Calculated properties

When CoPO4 [C2221] is calculated with a study of an altermagnet's splitting in HSE06 (with r2SCAN+U's k-mesh correction) (remark: from a coarse k-mesh), the mean AM spin splitting at the HSE06 level is 0.035 eV.